First-principles data

crystal & space group & functional & result \\
\hline
ScV$_6$Ga$_6$ intermetallic & #71 & r²SCAN & enthalpy of formation -0.28 eV atom⁻¹ \\
C$_{14}$H$_{30}$N$_2$O$_{14}$ & #2 & r²SCAN+rVV10 & average atomic basin volume of carbon from Bader analysis 6.5 Å³; average atomic basin volume of hydrogen from Bader analysis 4.3 Å³; average atomic basin volume of oxygen from Bader analysis 16.6 Å³; average atomic basin volume of nitrogen from Bader analysis 8.5 Å³ \\
TiNbP & Pnma & r²SCAN & EFG V$_{zz}$ (Ti) -1.13 ×10²¹ V/m²; Ti-site field-gradient asymmetry parameter 0.61; magnitude of e²qQ/h at the Ti site 6.72 MHz; highest-frequency Ti NQR line 1.38 MHz; EFG V$_{zz}$ (Nb) -3.69 ×10²¹ V/m²; Nb-site field-gradient asymmetry parameter 0.30 \\
Y$_6$C$_2$NSe$_3$ & #12 & r²SCAN & Fermi-level DOS projected onto Y 4d orbitals (per eV per Y atom) 0.33; Fermi-level DOS projected onto C 2p orbitals (per eV per C atom) 0.051; Fermi-level DOS projected onto N 2p orbitals (per eV per N atom) 0.032; Fermi-level DOS projected onto Se 4p orbitals (per eV per Se atom) 0.043 \\
RbRa$_2$IO$_6$ & #148 & r²SCAN & magnitude of e²qQ/h at the O site 8.21 MHz; highest-frequency O NQR line 2.46 MHz \\
Sc$_4$Pd$_5$Al intermetallic & #123 & r²SCAN & reflectivity for light of wavelength 450 nm 28 %; reflectivity for light of wavelength 550 nm 44 %; reflectivity for light of wavelength 633 nm 56 %; reflectivity for light of wavelength 650 nm 59 % \\
barium zinc antimonide (BaZn$_3$Sb$_3$) & #148 & r²SCAN+rVV10 & interband imaginary permittivity ε″ at 0.5 eV 22; interband imaginary permittivity ε″ at 0.75 eV 16; interband imaginary permittivity ε″ at 1 eV 14; interband imaginary permittivity ε″ at 1.25 eV 6.3; interband imaginary permittivity ε″ at 1.5 eV 5.2; interband imaginary permittivity ε″ at 2 eV 6.0 \\
β-bismuth(I) iodide & - & r²SCAN+rVV10 & band gap pressure coefficient -45.0 meV/GPa; calculated hydrostatic deformation potential of the gap (dE_g/dlnV) 0.71 eV; calculated derivative of the smallest direct gap with respect to ln V 0.55 eV; bulk modulus under hydrostatic loading 15.8 GPa \\
Ti$_2$NbZn intermetallic & #139 & r²SCAN & elastic shear modulus 51.6 GPa; Young's modulus E 136 GPa; Poisson's ratio 0.32; crystal density 6.42 g/cm^3; bulk modulus under hydrostatic loading 125 GPa; universal anisotropy 1.8 \\
silver chromium oxide (AgCr$_3$O$_9$) & #20 & r²SCAN+U & saturation magnetization 0.059 T; Fermi-level spin polarization 100 % \\
barium copper germanide (Ba$_3$Cu$_2$Ge$_4$) & #12 & r²SCAN & average atomic basin volume of barium from Bader analysis 28.3 Å³; average atomic basin volume of copper from Bader analysis 20.7 Å³; average atomic basin volume of germanium from Bader analysis 28.2 Å³ \\
C$_{14}$H$_{10}$CdN$_{12}$S$_2$ & #14 & r²SCAN+rVV10 & calculated smallest direct gap 2.38 eV \\